Computed values

- Nb8Tl [Fmmm]: rev-vdW-DF2 electronic DOS in a window of about ±0.2 eV centered on the Fermi energy 0.947 states/eV per atom
- CuAgSn [R-3m]: r²SCAN+SOC electronic DOS in a window of about ±0.2 eV centered on the Fermi energy 0.300 states/eV per atom
- SrNi2As2 [P-3m1]: TM electronic DOS in a window of about ±0.2 eV centered on the Fermi energy 0.617 states/eV per atom
- Ti2CAs [R3m]: TPSS electronic DOS in a window of about ±0.2 eV centered on the Fermi energy 0.617 states/eV per atom, average v_F 3.793 10⁵ m/s